* orthorhombic Pt₄ZnCuAl₂ (No. 65): hybrid DFT (HSE06) formation energy per atom -0.9 eV/atom
* cubic TaNb₃C₄ (No. 221): r2SCAN+SOC formation energy per atom -0.7 eV/atom
* RbGaGeBr6 (P312): DFT (r2SCAN) formation energy per atom -1.1 eV/atom
* cubic Mo₂WAl (No. 225): PET-OMAD-S (machine-learned potential) formation energy per atom 0.0 eV/atom